Calculated properties

RPBE on rescaled PBEsol geometries run on Ni [Fm-3m], free-standing 0.73 nm thick (110) film, 6 atomic layers, 300 K, current along [1-10] (remark: not checked against measurements) finished: Sharvin conductance per unit width with EF shifted by -0.2 eV = 13.6 G₀/nm, Sharvin conductance per unit width with EF shifted by -0.1 eV = 14.0 G₀/nm, Sharvin conductance per unit width with EF shifted by +0.1 eV = 14.6 G₀/nm, Sharvin conductance per unit width with EF shifted by +0.2 eV = 14.5 G₀/nm
r2SCAN+rVV10 run on Cl_O at a singly Hf-coordinated O dangling-bond site near the amorphous HfO2/1L-WS2 interface, at a depth of 2.0 Å in amorphous HfO2 from interface 1 (remark: one site in one model; shallow levels aren't counted) finished: stable charge state q for all Fermi levels in the gap of the WS2 monolayer = 0.00 e
r2SCAN+rVV10//rev-vdW-DF2 run on reaction Ni(acac)2* → Ni(CH3C(O)CHC(CH2)O)(acac)* + H* on Al-terminated Ni2Al3(10-11), acac: acetylacetonate (remark: this method puts whole depositions too far uphill) finished: reaction energy with each species adsorbed separately = -0.18 eV
DD-RSH-CAM run on rhombohedral LN [R3c], K(Nb) center finished: nearest-neighbour K–O distance, charge state -2 = 2.35 Å, off-center displacement of K (charge state -2) = 0.39 Å, nearest-neighbour K–O distance, charge state -4 = 2.32 Å, off-center displacement of K (charge state -4) = 0.11 Å
DFT (r2SCAN) run on a-In–Ga–Zn–O with cation ratio In:Ga:Zn = 10:1:1, O atom (bonded to 3 In; 2.36 Å from the defect) at interstitial H (charge -1; as a hydroxyl; nearest metals In at 2.7 Å, In at 2.8 Å, Zn at 2.9 Å, In at 3.2 Å and In at 3.3 Å) (remark: not checked against measurements; a learned potential made the glass; it may ionize in a larger cell; metals trap two of the electrons, and in HSE06 such forms are almost never as stable as charge +1; without the cell's charged background, about 0.2 eV higher per unit of positive charge; with the core hole its sign may differ) finished: O 1s XPS binding energy shift (initial-state approximation) referenced to the mean of all O sites in the defect-free film = 0.16 eV, change in the atom's initial-state O 1s binding energy on introducing the defect = -0.05 eV
ωB97M-V//ωB97X-D3(BJ) run on pre-reactive complex for the protonolysis reaction BCl2NH2 + NH3 → BCl(NH2)2 + HCl in the gas phase, multiplicity: singlet (remark: not checked against measurements) finished: relative enthalpy ΔH at 298 K (isolated reactants taken as zero) = -35.6 kJ mol⁻¹
r2SCAN+rVV10 on r2SCAN geometries run on Si0.5Ge0.5(100)-(2×1):H, one H per dimer atom, with an added O areal density of 1.6 nm⁻², recoil ejection of SiH from the surface, outward normal recoil direction for the entire SiH unit, held by 2 Si-Ge and 1 Si-O bonds to the surface, Si 1.36 Å below the uppermost atom, 1.22 nm² slab at 0 K (remark: not checked against measurements) finished: energy required to fully detach neutral SiH without re-optimisation of either fragment = 8.29 eV
HISS run on baddeleyite-type hafnium dioxide, Vac(O)-W(Hf) associate, O site, CN = 4 (Hf), d_avg = 2.20 Å, M = 1 μB (q = +1), 2 μB (q = 0) finished: mass-weighted atomic displacement between the relaxed +1 and 0 charge states = 2.01 amu^½ Å, largest shift in atomic position between the relaxed +1 and 0 charge states = 0.09 Å
PBE0-D3(BJ)/SMD//B3LYP-D4 with 12 explicit outer waters run on reaction [Hf(HPO4)(H2O)6]²⁺ ⇌ [Hf(HPO4)(OH)(H2O)4]⁺ + H2O + H⁺ in aqueous solution, ligand, in any protonation state: phosphate (remark: the same calculation in ωB97M-V/SMD missed its lab check; the method's mean absolute error on like measurements is 2.2 log units) finished: acid ionization constant (pK_a) at 25 °C = -1.8
DFT (r2SCAN) run on amorphous In-Ga-Zn oxide (In:Ga:Zn = 5:1:3), Zn atom (bonded to 4 O; 3.83 Å from the defect) at interstitial H (charge +1; as a hydroxyl; nearest metals Ga at 2.5 Å, In at 2.6 Å, In at 2.6 Å, In at 2.9 Å and In at 3.1 Å) (remark: not checked against measurements; a learned potential made the glass; without the cell's charged background, about 0.2 eV higher per unit of positive charge; with the core hole its sign may differ) finished: Zn 1s XPS binding energy shift (initial-state approximation) referenced to the mean of all Zn sites in the defect-free film = 0.47 eV, change in the atom's initial-state Zn 1s binding energy on introducing the defect = 0.00 eV
ωB97M-V/SMD//B3LYP-D4 run on CdTe cluster model Cd(OH)(H2O)2-TeH in the intermediate state of its Cd–Te bond-breaking reaction with HCl in water, 3 further explicit waters, etchant at 1 mol/L, its parts already together, a path on which the metal first binds the new group; at this point: with the bond whole and a new group other than water on the metal finished: Wiberg bond index of the Cd–Te bond to the leaving group = 0.47, IAO charge on the central Cd atom = 1.37 e, IAO charge on the leaving Te = -0.59 e, WBI(Cd–Cl, new bond) = 0.22
DFT (r2SCAN) run on hafnium zirconate (HfZrO4) [Pc], H(i)-Sc(Hf) associate, ordered alloy, lowest-energy configuration for each charge state (remark: the supercell may bias an open shell's anisotropy; not checked against measurements) finished: algebraically smallest eigenvalue of Pij, the elastic dipole tensor, in the +1 charge state with EF at the valence-band edge (positive if the crystal expands) = -2.1 eV, intermediate principal value of the force dipole tensor (elastic dipole, positive for dilation of the crystal) in the +1 charge state, EF at the valence band top = 4.3 eV, maximum eigenvalue of the elastic dipole tensor Pij for q = +1 and EF = E_VBM (positive = expansive) = 6.1 eV
r2SCAN molecular dynamics run on magnesia (MgO) [Fm-3m], PKA on the Mg sublattice, [-1 -0.88 -0.23] knock-on in a 184-atom cell at 0 K, 6-fold coordinated by O, launched 42° from the vector to a bonded neighbour, initial line of flight passing 0.6 Å from the Mg atom 2.9 Å ahead finished: peak displacement of the struck atom (11.9 eV recoil) = 1.45 Å, peak displacement of the struck atom (14.3 eV recoil) = 1.63 Å, peak displacement of the struck atom (17.2 eV recoil) = 1.81 Å, peak displacement of the struck atom (20.6 eV recoil) = 1.97 Å, peak displacement of the struck atom (24.8 eV recoil) = 2.13 Å, peak displacement of the struck atom (29.7 eV recoil) = 2.27 Å
PBEsol ΔSCF on r2SCAN geometries run on zinc-blende GaP [F-43m], Te on P's site next to a vacancy of P, charge +2, atom: P with 4 Ga at 2.31 to 2.39 Å, 3.8 Å from the defect (remark: such values missed their lab check, which had only other elements; one k-point can split like atoms by about 0.3 eV) finished: P 2p core-level shift relative to the perfect crystal = 0.71 eV
r2SCAN on HSE06 geometries run on β-trisilicon tetranitride, Vac(N)-Hf(Si) associate, charge -2, spin 1/2, on the N site with 3 Si at a mean 1.74 Å, about Cs symmetry, nucleus: Hf with 3 N at 2.06 to 2.07 Å, part of the defect and with the most spin finished: site spin magnetisation (Voronoi-cell integration) = 0.446 electrons
r2SCAN+rVV10 with HSE06 band edges run on GaAlSb2 [P-4m2], P(Sb) center, ordered alloy, under the most favorable growth conditions for the defect, Δμ_P = -0.98 eV and Δμ_Sb = 0 eV relative to the elemental phases (remark: not checked against measurements) finished: formation energy E_f of the defect with charge 0 for a Fermi level at the top of the valence band = 0.58 eV, formation energy with the Fermi level at midgap = 0.58 eV